According to r2SCAN meta-GGA, interstitial F at the coincidence interface of Al-terminated θ-CuAl2(001) with Ti(0001) (most favourable solute site, one atom per 1.08 nm² of interface, 3:15 surface-cell matching, twisted by 15°, Ti lattice strained 0.1% and -3.6%) (remark: an idealized interface, with no sites tried inside the Ti; the partner has distorted; the host has moments that may be an artifact; the interface was relaxed in a higher electronic state) has a shortest F–Ti interatomic distance involving the solute of 1.97 angstrom, an atomic magnetic moment of the F solute, Hirshfeld partitioning of 0.01 μ_B and a Voronoi volume V_V of solute F of 13.3 Å^3.